Computed values

compound & theory & remark & thermochemical threshold energy at 0 K [eV] \\
\hline
Cl-loss channel forming YCl(SH)⁻ in DEA to gaseous YCl$_{2}$(SH) & PBE0-D3(BJ)//ωB97X-D3(BJ) & not checked against measurements & 3.94 \\